Calculated properties

According to r²SCAN, AuPtSrSb₂ in P2₁/m, no. 11 has a unscreened plasma energy of free electrons of 3.83 eV, a least unscreened plasma energy over polarisations of 2.82 eV, a lowest plasmon of 12.71 eV, a plasmonic quality −ε1/ε2 at 633 nm of 0.00, a sunlight absorbed by an opaque piece of 45 % and a daylight through a 10 nm film of 35 %.
At the r²SCAN level, LaNi4As3 in P4/mmm shows a bulk modulus of 100 GPa.
At the r²SCAN+rVV10 level, WTaTe₄ in Cm, no. 8 shows a reflectance (450 nm) of 39 %, a reflectance (550 nm) of 35 %, a reflectance (633 nm) of 36 % and a reflectance (650 nm) of 35 %.
At the r²SCAN level, Sn₃PdSr₃Ge₂ in P6̄2m, no. 189 shows a mean Bader charge (Sr) of 1.35 e, a mean Bader charge (Pd) of -0.84 e, a mean Bader charge (Sn) of -0.27 e and a mean Bader charge (Ge) of -1.20 e.
At the r²SCAN level, In₂AgCu in Imm2, no. 44 shows a mean Bader basin volume (Cu) of 14.8 Å³, a mean Bader basin volume (Ag) of 20.9 Å³ and a mean Bader basin volume (In) of 21.5 Å³.
At the r²SCAN level, Na[B(OH)3][B3O3F2(OH)2] in P-1 shows an electrons per atom (filled shells, F 2p) of 5.6 and a band centre from the valence band top (filled shells, F 2p) of -3.02 eV.
According to r²SCAN, ZnAg₂Mg₆ in Immm, no. 71 has a volume of 20.2 Å³/atom.
At the r²SCAN level, PdHf₂Ge₂ in C2/m, no. 12 shows a states at Fermi level with spin-orbit coupling of 0.44 per eV per atom.